Computed values

Q: What does r2SCAN give for a vanadium-on-tantalum substitution in B-Ta2O5 (C2/c)?
A: The Q_Bader(V), q = 0 is 2.37 e, the Q_Bader(V), q = -1 is 2.21 e, the Q_Bader(V), q = -2 is 2.01 e and the Q_Bader(V), q = -3 is 1.77 e.

Q: What does r2SCAN+rVV10 give for vanadium (V, which isn't a vacancy) on Sb's site in rhombohedral Sb2Te3 (R-3m)?
A: The Q_Bader(V), q = -1 is 1.07 e.

Task: estimate the r2SCAN result for a vanadium-on-beryllium substitution in bromellite (BeO) (remark: may be far off, from a poor partition).
Answer: Q_Bader(V), q = +3 2.30 e, Q_Bader(V), q = +2 2.12 e, Q_Bader(V), q = +1 1.85 e, Q_Bader(V), q = 0 1.45 e, Q_Bader(V), q = -1 0.97 e and Q_Bader(V), q = -2 0.47 e

Q: What does r2SCAN+rVV10 give for a vanadium-on-indium substitution in InP?
A: The Q_Bader(V), q = +1 is 1.37 e and the Q_Bader(V), q = 0 is 1.32 e.

Task: estimate the r2SCAN result for vanadium (V, which isn't a vacancy) on C's site in 3C-SiC (F-43m).
Answer: Q_Bader(V), q = +3 0.95 e, Q_Bader(V), q = +2 0.84 e, Q_Bader(V), q = +1 0.76 e and Q_Bader(V), q = 0 0.59 e

Task: estimate the r2SCAN result for a vanadium-on-gallium substitution in ZnInGaO4 (R3m).
Answer: Q_Bader(V), q = +2 2.33 e, Q_Bader(V), q = +1 2.16 e and Q_Bader(V), q = 0 1.91 e

Q: What does r2SCAN give for vanadium (V, which isn't a vacancy) on Ca's site in CaF2 (Fm-3m) (remark: this charge state isn't settled)?
A: The Q_Bader(V), q = -2 is 0.36 e.

Q: What does r2SCAN give for vanadium (V, which isn't a vacancy) on Al's site in Al7BN8 (Cm) (an ordered alloy, on the 4b site with 4 N neighbours at a mean 1.90 Å)?
A: The Q_Bader(V), q = +2 is 2.01 e, the Q_Bader(V), q = +1 is 1.87 e, the Q_Bader(V), q = 0 is 1.66 e, the Q_Bader(V), q = -1 is 1.35 e and the Q_Bader(V), q = -2 is 0.92 e.